With PET-OMat-S (machine-learned potential), we obtain for a C dopant on a N site (CN) in wurtzite aluminium nitride in P63mc, No. 186 (sublattice concentration 1/18) a substitution energy E_sub of 4.50 eV. Calculations on neutral interstitial Li (Li_{i}) in CuPt-ordered GaAs0.5Sb0.5 in R3m, No. 160 (52 atoms per supercell) with PBE (remark: doubtful) yield a near-Fermi-level density of states (DOS, window half-width ≈ 0.4 eV) of 0.077 states/eV per atom. Calculations on a Fe dopant on a Rh site (FeRh) (8-fold site) in Al6 Co1 Rh3 Ru2 in Pmmm, No. 47 (x_Fe = 8.33%) with PBE yield a near-Fermi-level density of states (DOS, window half-width ≈ 0.4 eV) of 0.364 states/eV per atom, a spin polarisation near the Fermi level of -16.86 % and a maximum local spin moment of 1.694 Bohr magnetons. With PBE, we obtain for Ti1 W4 in R-3m, No. 166 a formation energy per atom of -0.10 eV per atom.